We ran r2SCAN on wurtzite AlN containing 8.33 at.% scandium relative to total cations ((0001) layer under equibiaxial strain of -3%, one Al44Sc4N48 special quasi-random cell, domain-wall-free polarity inversion through the h-BN-like layered structure) and found that its spontaneous polarization (half the charge switched along c) is 144.5 μC/cm².
We ran r2SCAN on a Ga atom (bonded to 5 O; 3.09 Å from the defect) at an O vacancy holding one H (charge -1; as H on metal; the missing O was bonded to 1 In and 2 Ga; nearest metals Ga at 1.7 Å, In at 1.8 Å, Ga at 2.3 Å, Ga at 3.2 Å and Ga at 3.3 Å) in In-Ga-Zn oxide (amorphous, 1:4:1 metal atomic ratio) (remark: such values missed their lab check; a learned potential made the glass; metals trap two of the electrons, and in HSE06 such forms are almost never as stable as charge +1) and found that its quadrupole coupling C_Q of ⁷¹Ga is -18.7 MHz and its field-gradient asymmetry η is 0.14.
We ran r2SCAN on an O atom (neighbours Ga at 1.82 Å (which has 4 O), In at 2.08 Å (4 O), In at 2.18 Å (6 O); 2.75 Å from the defect) at an O vacancy (charge +1; the missing O was bonded to 1 In, 1 Ga and 1 Zn; nearest metals In at 1.8 Å, Zn at 2.1 Å, Ga at 2.8 Å, In at 3.0 Å and Ga at 3.3 Å) in amorphous InGaZnO4 of low density (5.24 g/cm³) (remark: a learned potential made the glass; this form is never the stable one in HSE06) and found that its net s spin on the atom (in its PAW sphere) is 0.006 electrons and its net p spin on the atom (in its PAW sphere) is 0.059 electrons.
When gaseous InCl3(AsH3) is calculated with PBE0-D3(BJ), the In-Cl distance (centre to ligand) is 2.325 Å, the In-As distance (centre to ligand) is 2.798 Å, the intrinsic atomic orbital charge on the central In is 0.87 e and the Bader charge on the central In is 1.58 e.
When C2H4 on Pt(111) is calculated with detailed balance with unit sticking on r²SCAN+rVV10//rev-vdW-DF2 (remark: the same calculation in rev-vdW-DF2 missed its lab check on binding energies), the log10 of the desorption rate constant in s⁻¹ (200 °C) is -1.2, the log10 of the desorption rate constant in s⁻¹ (300 °C) is 1.9 and the log10 of the desorption rate constant in s⁻¹ (400 °C) is 4.1.
We ran a collision-limit estimate on r²SCAN-D4//PBE0-D3(BJ) on the gas-phase reaction BH2(NEt2) → BH(NEt2) + H (remark: not checked against measurements) and found that its log10 of an upper bound on the high-pressure rate constant in s⁻¹ (200 °C) is -29.4, its log10 of an upper bound on the high-pressure rate constant in s⁻¹ (300 °C) is -21.2 and its log10 of an upper bound on the high-pressure rate constant in s⁻¹ (400 °C) is -15.5.
We ran optB88-vdW//r²SCAN+rVV10 on the reaction Ru(tmm)(CO)3 → Ru(tmm)(CO)2* + CO* (Ru(tmm)(CO)3 = tricarbonyl(trimethylenemethane)ruthenium) at a full inhibitor layer of 1-hexyne (bound by BuCCH → C6H9* + ½ H2; 5.6 per nm²) on clean TiN(100) surface (lateral cell area: 1.78 nm²) (remark: not checked against measurements; a higher saddle may lie on the way; a spectator ligand has slipped on or left its metal; an unconfirmed saddle; its electronic state is in doubt; the inhibitors move aside, over an unknown barrier) and found that its activation barrier (from the adsorbed state) is 2.71 eV.
We ran HISS on an N vacancy near the interface of SiO2 on Si3N4 (site in the amorphous Si3N4 film, 1.8 Å off interface 1, CN = 3 (Si)) (remark: one site in one model; the defect moves or rebonds away from this site; the same calculation in HSE06 missed its lab check) and found that its transition level above valence band of amorphous Si3N4 (+1/-1) is 3.01 eV.
We ran HSE06 on r²SCAN geometries on heavily Ge-doped 4H-SiC (P6_3mc) with 2.78% substitution on the C sublattice (1.3×10²¹ cm⁻³) (r2SCAN cell dimensions of the dopant-free crystal, periodic neutral dopants, k site 4-fold coordinated by Si, local point group 3m, spin-orbit effects excluded) (remark: not checked against measurements; another form is close in energy, and other methods may prefer it; the valence band edge is ill-defined) and found that its shift on doping of the lowest level into which the valence band edge splits is -0.245 eV, its spectral weight of the lowest level into which the valence band edge splits is 64 %, its shift on doping of the second-lowest level into which the valence band edge splits is 0.716 eV and its spectral weight of the second-lowest level into which the valence band edge splits is 32 %.
When Si on Y's site next to a vacancy of Y in cubic Y2O3 (space group Ia-3) (charge -2, C1 symmetry, local vibrational mode: the 3rd highest of 4, mainly a stretch of O-Si) is calculated with HSE06 at r²SCAN's lattice (remark: its lab check passed, but had no case like this), the harmonic wavenumber is 765 cm-1.
We ran transition-state theory on optB88-vdW//r²SCAN+rVV10 on Mo(C6H6)2 adsorbed on a full inhibitor layer of bis(dimethylamino)dimethylsilane (bound by SiMe2(NMe2)2 → SiC6H17N2* + ½ H2; 2.0 per nm²), less one molecule per cell, on clean molybdenum (110) surface (lateral cell area 1.54 nm², under 10 Pa of gas) (remark: not checked against measurements; a structure isn't fully relaxed; its electronic state is in doubt; the inhibitors move aside, over an unknown barrier; with estimated vibrations) and found that its log10 of the equilibrium fractional coverage by the intact molecule, ignoring reactions (250 °C) is 0.0.
We ran ωB97M-V/SMD//B3LYP-D4 on the aqueous cleavage of the Ge-H bond of GeH(SiH3)(OH)-H (a cluster model of SiGe) by water (3 further explicit waters, in pure water, direct path with no adduct) (remark: this method missed its lab check) and found that its electronic energy of the reactant complex relative to the separated reactants is -28.3 kJ/mol, its electronic energy of the transition state relative to the separated reactants (Ge-O forms, Ge-H breaks and 3 H transfers) is 127.4 kJ/mol and its electronic energy of the product complex relative to the separated reactants is -22.1 kJ/mol.
We ran r²SCAN on HSE06 geometries on the (Al_Si–Cr_i) defect complex in Si (silicon) (charge 0, spin 5/2, about C3v symmetry, nucleus: Si with 4 Si at 2.32 to 2.36 Å, 4.83 Å from the atom with the most spin, mean of 3 alike) (remark: the isotropic part lacks core polarization) and found that its isotropic ²⁹Si hyperfine coupling a is -5.83 MHz and its axial ²⁹Si hyperfine coupling b (A∥ = a + 2b) is -0.34 MHz.
We ran r2SCAN on a Zn atom (bonded to 4 O and 1 H; to 4 O without the defect; 1.68 Å from the defect) at an O vacancy holding two H (charge 0; as two H on metals; the missing O was bonded to 2 Ga and 1 Zn; nearest metals Ga at 1.8 Å, Zn at 2.0 Å, Zn at 2.5 Å, Zn at 2.6 Å and Zn at 3.5 Å) in amorphous Ga-Zn oxide (Ga:Zn = 1:2) (remark: such values missed their lab check; a learned potential made the glass; includes a lasting rearrangement of the glass) and found that its quadrupole coupling C_Q of ⁶⁷Zn is -10.3 MHz and its field-gradient asymmetry η is 0.75.
We ran HSE06 on r²SCAN geometries on Zn dissolved interstitially in low-k organosilicate glass (SiCOH) with two CH3 groups for every three Si (E_F − E_VBM = E_g/2) (remark: not checked against measurements; the glass is a bond-switching model; no lower charge was tried) and found that its most stable charge state is 0.00 e.
When the band of the O-H stretch of OH bonded to Hf (one mode per cell) at the reacting site before the step O-H* + MoO2Cl2 → O-MoO2Cl* + HCl on hydroxylated (-111) face of monoclinic-phase HfO2 with singly coordinated OH at 2.3 nm⁻² and bridging OH at 2.3 nm⁻² (lateral cell size 1.3 nm²) is calculated with PBEsol, the mean length of the stretching bonds is 0.972 Å.
We ran B2GP-PLYP-D3(BJ)//ωB97X-D3(BJ) on the gas-phase dissociative ionization e⁻ + Ru(Me-amd)2(CO)2 → Ru(Me-amd)(CO)2⁺ + Me-amd + 2 e⁻ (Me-amd: N,N'-dimethylacetamidinato) (remark: not checked against measurements; a ground state's spin is unsure) and found that its thermochemical threshold energy at 0 K is 10.43 eV.
We ran binary-encounter-Bethe (BEB) theory on Hartree-Fock orbitals with an ωB97M-V threshold on gaseous WF6(NMe3) (name: hexafluoro(trimethylamine)tungsten) (remark: not checked against measurements; Hartree-Fock's electronic state may differ from DFT's) and found that its total electron-impact ionization cross section at 12 eV is 0.0596 Å², its total electron-impact ionization cross section at 15 eV is 0.330 Å², its total electron-impact ionization cross section at 20 eV is 2.37 Å², its total electron-impact ionization cross section at 30 eV is 8.13 Å², its total electron-impact ionization cross section at 50 eV is 14.4 Å² and its total electron-impact ionization cross section at 70 eV is 16.9 Å².
We ran PBEsol ΔSCF on HSE06 geometries on a Ge atom (bonded to 2 Si at 2.39 Å and 2 Ge at 2.44 Å; 8.4 Å into the Si0.75Ge0.25 from the interface) in a stack of nitrided SiO2 on Si0.75Ge0.25(110) strained to Si (remark: atoms' shifts narrowly missed their lab check; one small model of the interface) and found that its core-level Ge 2p binding-energy shift (relative to the mean line inside the Si0.75Ge0.25) is 0.05 eV, its initial-state part of the Ge 2p shift (relative to the mean line inside the Si0.75Ge0.25) is 0.07 eV and its final-state (screening) part of the Ge 2p shift (relative to the mean line inside the Si0.75Ge0.25) is -0.02 eV.
We ran r2SCAN on diffusion of interstitial N in IrSi (iridium monosilicide) (space group No. 62) (remark: not checked against measurements; reaching this path from the most stable site may cost more) and found that its migration barrier for diffusion in three dimensions (without zero-point energy) is 1.59 eV and its migration barrier for diffusion in three dimensions (with zero-point energy) is 1.54 eV.
We ran r²SCAN on r²SCAN+rVV10 geometries on an N atom (in C6H18HfN3; bonded to 2 C and Hf) of the adsorbed product of the step Hf(NMe2)4 → Hf(NMe2)3* + NMe2* on bare AlN(10-10) (coverage 1.08 per nm²) (remark: the product may have lower forms) and found that its Bader charge of N (ground state) is -1.28 e, its Bader charge of N (with the core hole, counting its charge) is -1.20 e and its adsorbate's gain of Bader electrons with the core hole (which overstates the charge transfer) is 0.27.
When Hf0.5Zr0.5O2 (polar orthorhombic Pca2₁) doped with Sr on 3.12% of the cation sublattice and charge-balanced by vacancies on 1.56% of O sites (film orientation (001), biaxial strain +3%, alloy model: one Zr16Hf15SrO63 SQS, domain state: single, tensor axes: 1 = long axis, 3 = P direction from the fluorite reference) is calculated with LDA (remark: not checked against measurements), the piezoelectric constant d33,f of a clamped film (along its normal) is -7.64 pm/V.
We ran LDA on tetragonal (P42/nmc) ZrO2 with La on 6.25% of the cation sites, compensating vacancies on 1.56% of the O sites and uncompensated vacancies on 1.56% of the O sites (stress-free, one quasi-random Zr30La2O62 cell) (remark: the same calculation in r2SCAN+rVV10 missed its lab check) and found that its mean static permittivity (at fixed strain) is 41.6, its lowest principal static permittivity (at fixed strain) is 22.9, its middle principal static permittivity (at fixed strain) is 46.8 and its highest principal static permittivity (at fixed strain) is 55.2.
When pyridine adsorbed on bare rutile TiO2(110) (molecular adsorption, coverage 0.87 nm⁻²) is calculated with HSE06-D3//r²SCAN+rVV10 (remark: depends on the slab's thickness), the adsorption energy (negative if bound) is -1.60 eV.